{"compound": "HfPdSc2", "space_group": "P4/mmm", "method": "PET-OMat-S (machine-learned potential)", "formation energy per atom [eV/atom]": -0.40}
{"compound": "cobalt(II) telluride", "space_group": "P63/mmc", "method": "GGA-PBEsol", "Debye temperature from elastic wave velocities [K]": 328.8}
{"compound": "Hg2MnZnS2Se2", "space_group": "P1", "system": "+1.5% biaxial strain in the (001) plane", "method": "r2SCAN meta-GGA", "highest Γ-point phonon frequency of the simulation cell [cm⁻¹]": 276.6, "maximum site-projected spin moment [μ_B]": 4.380, "strain energy per atom [meV/atom]": 3.106, "mean in-plane stress (negative in compression) [GPa]": 1.332}
{"compound": "EuAg2GaGe", "space_group": "I4mm", "method": "r2SCAN meta-GGA", "net spin moment [μB per atom]": 1.38}